Zr–O scission by 2 HF(aq) in the Zr(OH)3-OZr(OH)3 cluster representing ZrO2, 3 further explicit waters, etchant at 1 mol/L, its parts already together, a path on which the metal first binds the new group by ωB97M-V/SMD//B3LYP-D4 (remark: this method missed its lab check; includes the metal's uptake of water; the metal may hold too few waters; forms with a further bridge, which can be much lower, were left out) => electronic energy of TS4 relative to separated reactants, 2 H transfers -206.2 kJ/mol, electronic energy of the fourth intermediate relative to the separated reactants (with the bond whole and a new group other than water on the metal) -223.6 kJ/mol, ΔE_elec(separated reactants → TS5, Zr–O bond breaking) -213.7 kJ/mol
aqueous etch step in which OH⁻ breaks the Si-O bond of the Al-silicate cluster SiF3-OAl(OH)2(H2O), 3 further explicit waters, etchant at 1 mol/L, associative path by ωB97M-V/SMD//B3LYP-D4 (remark: this method missed its lab check; no saddle was found, so a constrained structure stands in for it; includes the metal's uptake of water; the metal may hold too few waters; forms with a further bridge, which can be much lower, were left out) => electronic energy of the fourth transition state (Si–O bond breaking) with respect to the isolated reactants -111.3 kJ/mol